First-principles data

EuRh2 [Fd-3m] (-3.6% biaxial strain in the (001) plane) was studied in DFT-PBEsol, where its average DOS within approximately ±0.2 eV of the Fermi level equals 2.578 states/eV per atom, its near-EF spin polarization equals 76.06 %, its largest local magnetic moment (spin contribution) equals 6.605 μB, its energy difference ΔE with respect to the unstrained lattice equals 29.85 meV per atom and its mean in-plane stress (negative in compression) equals -7.943 GPa.
Within DFT-PBEsol, Ta2Cr3Fe [R-3m] is found to have an average DOS within approximately ±0.2 eV of the Fermi level of 1.401 states/eV per atom, a near-EF spin polarization of 15.78 % and a largest local magnetic moment (spin contribution) of 0.833 μB.
Within DFT-r2SCAN, Mg3Y4Ga [#123] ((001) biaxial strain, ε = +1.5%) is found to have an average DOS within approximately ±0.2 eV of the Fermi level of 0.892 states/eV per atom, an energy difference ΔE with respect to the unstrained lattice of 2.293 meV per atom and a mean in-plane stress (negative in compression) of 0.988 GPa.
rock-salt GaTe [Fm-3m] was studied in DFT-HSE06, where its average DOS within approximately ±0.2 eV of the Fermi level equals 0.387 states/eV per atom and its Fermi-surface average of vF equals 11.68 10⁵ m/s.
Measurements on unstrained Fe3Al (Fm-3m) find an ordered moment of 2.2 μB (for Fe, Fe site with eight Fe neighbours). D03-ordered Fe3Al (-3.6% strain applied along the [111] axis) was studied in PBEsol+SOC, where its average DOS within approximately ±0.2 eV of the Fermi level equals 0.929 states/eV per atom, its largest local magnetic moment (spin contribution) equals 2.249 μB and its maximum absolute site-resolved orbital moment m_orb equals 0.052 μB.
AlFe2Si [#225] was studied in PBEsol+SOC, where its average DOS within approximately ±0.2 eV of the Fermi level equals 0.837 states/eV per atom.
Within DFT-HSE06, AgZrPd2 [#194] is found to have an average DOS within approximately ±0.2 eV of the Fermi level of 0.428 states/eV per atom, a G_Hill of 29.96 GPa, a polycrystalline Young's modulus (Hill) of 84.03 GPa, an elastic stiffness constant C11 of 196.3 GPa, an elastic stiffness constant C12 of 128.2 GPa and an elastic stiffness constant C13 of 107.3 GPa.
Sc6TeSe [Amm2] (+3% biaxial strain in the (001) plane) was studied in rMS-RPBEl (remark: doubtful: the average over energy may be far from the value at the Fermi level itself, and can even change the other way), where its average DOS within approximately ±0.2 eV of the Fermi level equals 1.178 states/eV per atom.
WNiP [P-62m] (-2.4% uniaxial strain along [0001]) was studied in DFT-PBEsol, where its average DOS within approximately ±0.2 eV of the Fermi level equals 0.684 states/eV per atom, its energy difference ΔE with respect to the unstrained lattice equals 4.758 meV per atom and its axial stress under uniaxial loading (tensile positive) equals -4.737 GPa.
Within WC, La4Co2ZnCd2 [#6] (+3% biaxial strain in (001), no Poisson relaxation) is found to have an average DOS within approximately ±0.2 eV of the Fermi level of 0.899 states/eV per atom.
Within SCAN, KZrCl3 [#194] (using the KTiCl3 cell parameters) (remark: doubtful) is found to have an average DOS within approximately ±0.2 eV of the Fermi level of 0.434 states/eV per atom.
Within TPSS, Hf2Zr2CN3 [P3m1] is found to have an average DOS within approximately ±0.2 eV of the Fermi level of 0.258 states/eV per atom.
Cu2ZnGaTe4 [I-4] (-1% uniaxial strain along [100]) was studied in HSEsol, where its average DOS within approximately ±0.2 eV of the Fermi level equals 0.374 states/eV per atom.
Within r2SCAN+rVV10, Ir5Pd [#123] is found to have an average DOS within approximately ±0.2 eV of the Fermi level of 1.003 states/eV per atom.
Within HSE12s, In2AgSb [Amm2] (on the lattice of In2AuSb) (remark: doubtful) is found to have an average DOS within approximately ±0.2 eV of the Fermi level of 0.282 states/eV per atom.
Ca2Cr2N3 [#12] was studied in DFT-r2SCAN, where its average DOS within approximately ±0.2 eV of the Fermi level equals 0.521 states/eV per atom.